DFT results

the reaction CH2N* → HCN* + H* on Si-terminated ZrSi2(021) (axes c < a < b) was studied in r2SCAN+rVV10//rev-vdW-DF2 (remark: the same calculation in rev-vdW-DF2 missed its lab check), where its barrier height from the adsorbed reactant to the transition state equals 1.14 eV.